Simulation summary

When the reaction Si-C + HCl → Si-Cl + H-C of one molecule with one Si-C bond in amorphous hydrogenated silicon carbonitride (a-SiCN:H) containing 39 at.% hydrogen (Si36N22C28H54 model) (at one 1.92 Å bond picked for a low transition state, with the attacked Si bonded to 2 N and 2 C, and the leaving C to 1 H and 3 Si at angles of 93°, 102° and 146° to the bond, at the transition state) is calculated with r²SCAN+rVV10 (remark: the glass is a bond-switching model; the highest of 2 saddles), the interatomic distance from the attacked Si center to the leaving-group C is 2.32 Å, the Si···Cl separation of the attacked centre and the guest molecule's Cl is 2.98 Å, the d(Cl_molecule–H_transferred) is 2.03 Å and the d(C_leaving–H_transferred) is 1.13 Å.

When the reaction Si-C + NH3 → Si-NH2 + H-C of one molecule with one Si-C bond in amorphous SiC:H with a hydrogen content of 42 at.% (simulation cell Si40C44H60) (at one 1.9 Å bond picked as typical, with the attacked Si bonded to 4 C, and the leaving C to 2 H and 2 Si at angles of 106°, 108° and 109° to the bond, in the product) is calculated with r²SCAN+rVV10 (remark: the glass is a bond-switching model), the interatomic distance from the attacked Si center to the leaving-group C is 3.64 Å, the Si···N separation of the attacked centre and the guest molecule's N is 1.71 Å, the d(N_molecule–H_transferred) is 2.44 Å and the d(C_leaving–H_transferred) is 1.09 Å.

We ran r²SCAN+rVV10 on the reaction Si-C + HBr → Si-Br + H-C of one molecule with one Si-C bond in amorphous SiBCN (hydrogen content 8 at.%, cell composition Si28B24N54C8H10) (at one 1.89 Å bond picked for a low transition state and as typical, with the attacked Si bonded to 2 N and 2 C, and the leaving C to 1 B and 3 Si at angles of 81°, 103° and 115° to the bond, in the product) (remark: the glass is a bond-switching model; other bonds change too; the molecule splits at another bond first) and found that its interatomic distance from the attacked Si center to the leaving-group C is 2.98 Å, its Si···Br separation of the attacked centre and the guest molecule's Br is 2.41 Å, its d(Br_molecule–H_transferred) is 4.55 Å and its d(C_leaving–H_transferred) is 1.11 Å.

We ran r²SCAN+rVV10 on the reaction Si-C + HF → Si-F + H-C of one molecule with one Si-C bond in H-free a-SiO_xC_y with 9 at.% C (cell composition Si42C10O64) (at one 1.97 Å bond picked for a low transition state, with the attacked Si bonded to 2 O and 2 C, and the leaving C to 4 Si at angles of 84°, 104° and 129° to the bond, with the molecule beside it, before it reacts) (remark: the glass is a bond-switching model) and found that its interatomic distance from the attacked Si center to the leaving-group C is 1.97 Å, its Si···F separation of the attacked centre and the guest molecule's F is 2.86 Å, its d(F_molecule–H_transferred) is 0.95 Å and its d(C_leaving–H_transferred) is 3.55 Å.

When the reaction Si-C + NH3 → Si-NH2 + H-C of one molecule with one Si-C bond in amorphous organosilicate dielectric (SiCOH) with a CH2 bridge fraction of 0.25 (model composition Si32C16O48H32) (at one 1.85 Å bond picked as typical, with the attacked Si bonded to 2 O and 2 C, and the leaving C to 2 H and 2 Si at angles of 110°, 110° and 111° to the bond, in the product) is calculated with r²SCAN+rVV10 (remark: the glass is a bond-switching model), the interatomic distance from the attacked Si center to the leaving-group C is 3.58 Å, the Si···N separation of the attacked centre and the guest molecule's N is 1.70 Å, the d(N_molecule–H_transferred) is 2.33 Å and the d(C_leaving–H_transferred) is 1.08 Å.

We ran r²SCAN+rVV10 on the reaction Si-CH3 + HCl → Si-Cl + CH4 of one molecule with one Si-CH3 bond in Si27C18O45H54 model of organosilicate glass (SiCOH) with a methyl-to-silicon ratio of 2:3 (at one 1.85 Å bond picked for a low product, with the attacked Si bonded to 3 O and 1 C, and the leaving C to 3 H and 1 Si at angles of 111°, 111° and 111° to the bond, with the molecule beside it, before it reacts) (remark: the glass is a bond-switching model) and found that its interatomic distance from the attacked Si center to the leaving-group C is 1.84 Å, its Si···Cl separation of the attacked centre and the guest molecule's Cl is 4.21 Å, its d(Cl_molecule–H_transferred) is 1.31 Å and its d(C_leaving–H_transferred) is 3.57 Å.